With r²SCAN+rVV10, we obtain for a free-standing (101) film of 8 cation layers cut from polar orthorhombic (Pca21) Hf0.5Zr0.5O2 (polar axis c, Hf and Zr in alternate planes, with 2 H2O taken up on each face per 37 Å² cell) (remark: not checked against measurements; it may have no barrier to the lower form; only metastable) a mean cation Bader charge in cation layer 7 (counted from the polarization's positive face) of 2.69 e and a mean cation Bader charge in cation layer 8 (counted from the polarization's positive face) of 2.67 e. Calculations on a slab model of the orthorhombic Pca21 ZrO$_{2}$ (101) surface (free-standing, 8 cation layers) (polar c axis, +3% in-plane biaxial strain, 1 OH⁻ on the P+ face and 1 H⁺ on the P− face per 39 Å²) with r²SCAN+rVV10 (remark: not checked against measurements) yield a mean cation Bader charge in cation layer 7 (counted from the polarization's positive face) of 2.68 e and a mean cation Bader charge in cation layer 8 (counted from the polarization's positive face) of 2.60 e. Calculations on a slab model of the orthorhombic Pca21 HfO$_{2}$ (101) surface (free-standing, 8 cation layers) (polar axis [001], NH occupying surface O sites at a coverage of 3 per 36 Å² on each face) with r²SCAN+rVV10 (remark: not checked against measurements; it may have no barrier to the lower form; only metastable) yield a mean cation Bader charge in cation layer 7 (counted from the polarization's positive face) of 2.60 e and a mean cation Bader charge in cation layer 8 (counted from the polarization's positive face) of 2.50 e.